Relaxed structures from a DFT study of SiH3CH3 adsorbed on Si-terminated Mo3Si(110) precovered with 5.9 I per nm²

They can include metastable forms and reference structures, such as a clean host or a free molecule. Learned potentials proposed many of the starting structures, and made any amorphous part.

A slab (CH6I8Mo48Si25), relaxed in rev-vdW-DF2 with the first 32 atoms held:
88
Lattice="11.9807 0 0 -3.9936 11.2955 0 0 0 27.5" pbc="T T F"
Si 5.99 0 6
Si 9.984 1.412 6
Si 1.997 2.824 6
Si 5.99 4.236 6
Si -1.997 5.648 6
Si 1.997 7.06 6
Si 5.99 8.472 6
Si -1.997 9.884 6
Mo 0.499 0.706 6.865
Mo 3.494 0.706 6.865
Mo -0.499 3.53 6.865
Mo 8.486 3.53 6.865
Mo 4.493 6.354 6.865
Mo 7.488 6.354 6.865
Mo 0.499 9.178 6.865
Mo 3.494 9.178 6.865
Mo 7.987 0.706 7.729
Mo 5.99 2.118 7.729
Mo 3.994 3.53 7.729
Mo 1.997 4.942 7.729
Mo 0 6.354 7.729
Mo -1.997 7.766 7.729
Mo 7.987 9.178 7.729
Mo 5.99 10.589 7.729
Mo 1.498 2.118 8.594
Mo 10.483 2.118 8.594
Mo 6.489 4.942 8.594
Mo 9.485 4.942 8.594
Mo 2.496 7.766 8.594
Mo 5.491 7.766 8.594
Mo -1.498 10.589 8.594
Mo 1.498 10.589 8.594
Si 11.975 0 9.439
Si 3.992 1.418 9.439
Si 7.981 2.824 9.44
Si -0.001 4.241 9.439
Si 3.988 5.648 9.44
Si 7.985 7.066 9.44
Si -0.006 8.472 9.44
Si 3.992 9.889 9.44
Mo 9.418 0.627 10.324
Mo 6.542 0.795 10.324
Mo 5.426 3.451 10.324
Mo 2.549 3.618 10.324
Mo 1.433 6.275 10.324
Mo -1.446 6.442 10.322
Mo -2.563 9.099 10.325
Mo 6.542 9.266 10.323
Mo 1.996 0.705 11.124
Mo 0.001 2.119 11.124
Mo 9.983 3.527 11.123
Mo 7.989 4.943 11.124
Mo 5.991 6.352 11.125
Mo 3.996 7.767 11.124
Mo 1.997 9.176 11.123
Mo 0.003 10.592 11.123
Mo 4.386 1.948 12.128
Mo 7.614 2.276 12.129
Mo 0.393 4.771 12.125
Mo 3.62 5.1 12.128
Mo 8.379 7.594 12.13
Mo -0.374 7.921 12.122
Mo 4.386 10.419 12.129
Mo 7.611 10.747 12.127
Si 5.997 0.059 12.697
Si 9.931 1.385 12.697
Si 2.003 2.882 12.695
Si 5.938 4.21 12.697
Si -1.989 5.707 12.695
Si 1.943 7.035 12.697
Si 5.999 8.531 12.696
Si -2.051 9.861 12.694
I 11.226 0.444 14.841
I 3.319 1.981 14.841
I 7.233 3.271 14.842
I -0.67 4.79 14.836
I 3.23 6.09 14.84
I 7.322 7.622 14.845
I -0.758 8.942 14.827
I 3.316 10.443 14.84
H -2.003 6.699 17.241
H 0.954 7.548 17.377
H 0.573 5.284 18.142
C -1.637 6.979 18.239
Si 0.218 6.717 18.378
H -1.898 8.034 18.411
H -2.172 6.371 18.983
H 0.697 7.099 19.74

A slab (CH6I8Mo48Si25), relaxed in rev-vdW-DF2 with the first 32 atoms held:
88
Lattice="11.9807 0 0 -3.9936 11.2955 0 0 0 27.5" pbc="T T F"
Si 5.99 0 6
Si 9.984 1.412 6
Si 1.997 2.824 6
Si 5.99 4.236 6
Si -1.997 5.648 6
Si 1.997 7.06 6
Si 5.99 8.472 6
Si -1.997 9.884 6
Mo 0.499 0.706 6.865
Mo 3.494 0.706 6.865
Mo -0.499 3.53 6.865
Mo 8.486 3.53 6.865
Mo 4.493 6.354 6.865
Mo 7.488 6.354 6.865
Mo 0.499 9.178 6.865
Mo 3.494 9.178 6.865
Mo 7.987 0.706 7.729
Mo 5.99 2.118 7.729
Mo 3.994 3.53 7.729
Mo 1.997 4.942 7.729
Mo 0 6.354 7.729
Mo -1.997 7.766 7.729
Mo 7.987 9.178 7.729
Mo 5.99 10.589 7.729
Mo 1.498 2.118 8.594
Mo 10.483 2.118 8.594
Mo 6.489 4.942 8.594
Mo 9.485 4.942 8.594
Mo 2.496 7.766 8.594
Mo 5.491 7.766 8.594
Mo -1.498 10.589 8.594
Mo 1.498 10.589 8.594
Si 4 1.412 9.44
Si 7.989 2.818 9.44
Si 0.006 4.236 9.439
Si 3.996 5.642 9.44
Si 7.993 7.059 9.439
Si 0.002 8.466 9.44
Si 3.999 9.884 9.44
Si -3.992 11.29 9.439
Mo 9.432 0.618 10.323
Mo 6.556 0.785 10.325
Mo 5.439 3.441 10.324
Mo 2.562 3.609 10.324
Mo 1.446 6.266 10.323
Mo -1.432 6.432 10.323
Mo -2.549 9.088 10.323
Mo 6.555 9.256 10.323
Mo 1.997 0.708 11.123
Mo -0.002 2.117 11.124
Mo 9.984 3.532 11.124
Mo 7.985 4.941 11.124
Mo 5.99 6.355 11.124
Mo 3.992 7.765 11.124
Mo 1.997 9.18 11.124
Mo -0.001 10.589 11.123
Mo 4.366 1.961 12.127
Mo 7.596 2.289 12.13
Mo 0.373 4.785 12.125
Mo 3.601 5.113 12.128
Mo 8.361 7.607 12.127
Mo -0.392 7.936 12.127
Mo 4.369 10.433 12.128
Mo 7.595 10.76 12.126
Si 6.044 0.025 12.698
Si 9.977 1.352 12.697
Si 2.049 2.85 12.695
Si 5.983 4.177 12.697
Si -1.944 5.674 12.696
Si 1.99 7.002 12.696
Si 6.043 8.498 12.696
Si -2.001 9.824 12.692
I 4.75 0.955 14.837
I 8.661 2.261 14.845
I 0.753 3.809 14.832
I 4.663 5.075 14.842
I 8.745 6.611 14.84
I 0.672 7.911 14.839
I 4.752 9.439 14.842
I -3.323 10.717 14.835
H 11.413 1.501 17.102
H 2.436 2.139 17.334
C -0.213 1.742 18.115
H -2.116 11.197 18.063
Si 1.615 1.353 18.306
H -0.407 2.809 18.297
H 11.17 1.161 18.833
H 2.079 1.686 19.686

A slab (CH6I8Mo48Si25), relaxed in rev-vdW-DF2 with the first 32 atoms held:
88
Lattice="11.9807 0 0 -3.9936 11.2955 0 0 0 27.5" pbc="T T F"
Si 5.99 0 6
Si 9.984 1.412 6
Si 1.997 2.824 6
Si 5.99 4.236 6
Si -1.997 5.648 6
Si 1.997 7.06 6
Si 5.99 8.472 6
Si -1.997 9.884 6
Mo 0.499 0.706 6.865
Mo 3.494 0.706 6.865
Mo -0.499 3.53 6.865
Mo 8.486 3.53 6.865
Mo 4.493 6.354 6.865
Mo 7.488 6.354 6.865
Mo 0.499 9.178 6.865
Mo 3.494 9.178 6.865
Mo 7.987 0.706 7.729
Mo 5.99 2.118 7.729
Mo 3.994 3.53 7.729
Mo 1.997 4.942 7.729
Mo 0 6.354 7.729
Mo -1.997 7.766 7.729
Mo 7.987 9.178 7.729
Mo 5.99 10.589 7.729
Mo 1.498 2.118 8.594
Mo 10.483 2.118 8.594
Mo 6.489 4.942 8.594
Mo 9.485 4.942 8.594
Mo 2.496 7.766 8.594
Mo 5.491 7.766 8.594
Mo -1.498 10.589 8.594
Mo 1.498 10.589 8.594
Si 4.018 1.418 9.447
Si 7.99 2.831 9.443
Si -0.002 4.247 9.423
Si 3.996 5.652 9.431
Si 7.971 7.048 9.445
Si 3.988 9.88 9.441
Si 7.984 11.284 9.422
Si -0.012 8.445 9.457
Mo 9.415 0.626 10.305
Mo 6.57 0.762 10.323
Mo 5.469 3.451 10.347
Mo 2.583 3.607 10.303
Mo 1.425 6.297 10.326
Mo -2.544 9.076 10.306
Mo 6.519 9.282 10.332
Mo -1.455 6.421 10.369
Mo 1.998 0.703 11.089
Mo 0.016 2.13 11.073
Mo 9.97 3.545 11.136
Mo 5.984 6.327 11.135
Mo 4.001 7.774 11.115
Mo -0.024 10.559 11.11
Mo 7.973 4.926 11.182
Mo 1.999 9.172 11.157
Mo 4.377 1.965 12.108
Mo 0.368 4.79 12.056
Mo 3.648 5.093 12.071
Mo 8.385 7.597 12.073
Mo 7.605 10.799 12.08
Mo 7.598 2.188 12.211
Mo -0.402 7.916 12.286
Mo 4.406 10.521 12.303
Si 10.014 1.387 12.593
Si 2.077 2.844 12.658
Si 1.948 7.044 12.695
Si 5.952 8.538 12.682
Si -2.011 9.83 12.672
Si 1.964 11.283 12.679
Si 5.947 4.148 12.873
Si -1.979 5.672 12.864
H 7.452 2.175 14.031
H 4.714 10.382 14.06
Si 8.191 0.721 14.457
I 4.42 0.812 14.735
I 0.756 3.657 14.714
I 3.359 6.31 14.714
I 7.24 7.623 14.713
I -3.232 10.946 14.73
I -0.191 8.214 15.03
H 10.444 1.648 15.314
H 7.081 0.325 15.369
I 9.64 5.065 15.372
I 6.003 4.161 15.525
C 9.524 1.193 15.705
H 9.787 0.288 16.276
H 9.055 1.915 16.393

A slab (CH6I8Mo48Si25), relaxed in rev-vdW-DF2 with the first 32 atoms held:
88
Lattice="11.9807 0 0 -3.9936 11.2955 0 0 0 27.5" pbc="T T F"
Si 5.99 0 6
Si 9.984 1.412 6
Si 1.997 2.824 6
Si 5.99 4.236 6
Si -1.997 5.648 6
Si 1.997 7.06 6
Si 5.99 8.472 6
Si -1.997 9.884 6
Mo 0.499 0.706 6.865
Mo 3.494 0.706 6.865
Mo -0.499 3.53 6.865
Mo 8.486 3.53 6.865
Mo 4.493 6.354 6.865
Mo 7.488 6.354 6.865
Mo 0.499 9.178 6.865
Mo 3.494 9.178 6.865
Mo 7.987 0.706 7.729
Mo 5.99 2.118 7.729
Mo 3.994 3.53 7.729
Mo 1.997 4.942 7.729
Mo 0 6.354 7.729
Mo -1.997 7.766 7.729
Mo 7.987 9.178 7.729
Mo 5.99 10.589 7.729
Mo 1.498 2.118 8.594
Mo 10.483 2.118 8.594
Mo 6.489 4.942 8.594
Mo 9.485 4.942 8.594
Mo 2.496 7.766 8.594
Mo 5.491 7.766 8.594
Mo -1.498 10.589 8.594
Mo 1.498 10.589 8.594
Si 4.008 1.431 9.442
Si 7.988 2.828 9.425
Si -0.007 4.254 9.436
Si 3.993 5.664 9.44
Si 7.988 7.043 9.439
Si 0.007 8.451 9.435
Si 3.993 9.88 9.426
Si 7.971 11.277 9.444
Mo 9.422 0.632 10.301
Mo 6.551 0.781 10.297
Mo 5.458 3.458 10.345
Mo 2.552 3.616 10.306
Mo -2.553 9.089 10.305
Mo 6.522 9.251 10.347
Mo 1.416 6.262 10.366
Mo -1.414 6.444 10.366
Mo 1.995 0.706 11.073
Mo 0.013 2.126 11.11
Mo 9.965 3.527 11.13
Mo 7.958 4.922 11.131
Mo 4.023 7.787 11.132
Mo 2.015 9.18 11.131
Mo -0.016 10.58 11.104
Mo 5.991 6.354 11.171
Mo 4.423 1.967 12.121
Mo 3.638 5.069 12.067
Mo 8.346 7.636 12.067
Mo 7.559 10.738 12.127
Mo 7.593 2.194 12.203
Mo 0.317 4.673 12.229
Mo -0.315 8.035 12.225
Mo 4.374 10.511 12.205
Si 5.967 0.041 12.62
Si 9.991 1.363 12.623
Si 2.025 2.823 12.67
Si 9.98 5.651 12.68
Si 2.001 7.053 12.681
Si -2.022 9.882 12.664
Si 5.977 4.178 12.858
Si 6.005 8.53 12.858
H 7.353 2.229 13.982
H 4.511 10.487 14.009
Si 7.925 0.709 14.414
I 3.146 5.914 14.701
I 8.853 6.797 14.704
I 3.377 1.965 14.788
I -3.354 10.728 14.794
I 0.166 8.567 14.949
I -0.136 4.17 14.958
H 6.646 0.351 15.131
H 10.184 1.259 15.454
I 6.306 4.305 15.482
I 5.679 8.402 15.476
C 9.146 1.114 15.787
H 8.804 2.047 16.262
H 9.121 0.302 16.529

A slab (CH6I8Mo48Si25), relaxed in rev-vdW-DF2 with the first 32 atoms held:
88
Lattice="11.9807 0 0 -3.9936 11.2955 0 0 0 27.5" pbc="T T F"
Si 5.99 0 6
Si 9.984 1.412 6
Si 1.997 2.824 6
Si 5.99 4.236 6
Si -1.997 5.648 6
Si 1.997 7.06 6
Si 5.99 8.472 6
Si -1.997 9.884 6
Mo 0.499 0.706 6.865
Mo 3.494 0.706 6.865
Mo -0.499 3.53 6.865
Mo 8.486 3.53 6.865
Mo 4.493 6.354 6.865
Mo 7.488 6.354 6.865
Mo 0.499 9.178 6.865
Mo 3.494 9.178 6.865
Mo 7.987 0.706 7.729
Mo 5.99 2.118 7.729
Mo 3.994 3.53 7.729
Mo 1.997 4.942 7.729
Mo 0 6.354 7.729
Mo -1.997 7.766 7.729
Mo 7.987 9.178 7.729
Mo 5.99 10.589 7.729
Mo 1.498 2.118 8.594
Mo 10.483 2.118 8.594
Mo 6.489 4.942 8.594
Mo 9.485 4.942 8.594
Mo 2.496 7.766 8.594
Mo 5.491 7.766 8.594
Mo -1.498 10.589 8.594
Mo 1.498 10.589 8.594
Si 11.975 0 9.44
Si 3.992 1.418 9.439
Si 7.981 2.824 9.439
Si -0.002 4.242 9.44
Si 3.988 5.648 9.439
Si 7.986 7.065 9.44
Si -0.006 8.471 9.439
Si 3.992 9.889 9.439
Mo 9.419 0.627 10.324
Mo 6.542 0.795 10.324
Mo 5.426 3.451 10.324
Mo 2.548 3.618 10.323
Mo 1.431 6.275 10.325
Mo -1.445 6.443 10.324
Mo -2.562 9.099 10.324
Mo 6.542 9.266 10.324
Mo 1.997 0.704 11.124
Mo 0.002 2.119 11.124
Mo 9.984 3.528 11.124
Mo 7.988 4.942 11.124
Mo 5.99 6.352 11.124
Mo 3.996 7.767 11.123
Mo 1.997 9.176 11.124
Mo 0.002 10.59 11.124
Mo 4.386 1.947 12.127
Mo 7.614 2.276 12.128
Mo 0.393 4.77 12.127
Mo 3.62 5.098 12.126
Mo 8.379 7.596 12.127
Mo -0.373 7.925 12.127
Mo 4.386 10.419 12.127
Mo 7.613 10.747 12.128
Si 5.997 0.058 12.696
Si 9.931 1.385 12.696
Si 2.005 2.882 12.696
Si 5.937 4.21 12.696
Si -1.993 5.707 12.693
Si 1.945 7.036 12.696
Si 5.997 8.53 12.696
Si -2.05 9.858 12.696
I 11.226 0.442 14.841
I 3.343 1.974 14.84
I 7.232 3.271 14.84
I -0.682 4.816 14.839
I 3.227 6.089 14.836
I 7.312 7.622 14.84
I -0.757 8.92 14.84
I 3.318 10.448 14.84
H 0.805 2.648 16.888
H 3.28 4.132 17.932
H 1.276 5.492 17.94
C 0.87 2.739 17.982
H 1.319 1.814 18.372
H -0.153 2.814 18.377
Si 1.89 4.238 18.472
H 1.973 4.351 19.959
